First-principles data

[r²SCAN] Ti2RhIrSb2 [Pm, no. 6]: mean electron effective mass = 0.72 electron masses
[r2SCAN+rVV10] Na2BiAsTe4 [P2/m]: mean electron effective mass = 0.16 electron masses
[r2SCAN+rVV10] AgCu3In4Te8 [P1]: mean electron effective mass = 0.07 electron masses
[r2SCAN+rVV10] CsPH [P1, no. 1]: mean electron effective mass = 0.56 electron masses
[r²SCAN] AlPO4 [P-1]: mean electron effective mass = 0.67 electron masses
[r2SCAN+rVV10] Cs2KSn2Br7 [I4/mmm, no. 139]: mean electron effective mass = 0.26 electron masses
[r2SCAN+rVV10] FrGaSe2 [C2/c, no. 15]: mean electron effective mass = 0.62 electron masses
[r²SCAN] Na2Mg(SeO4)2·2H2O [P-1, no. 2]: mean electron effective mass = 0.56 electron masses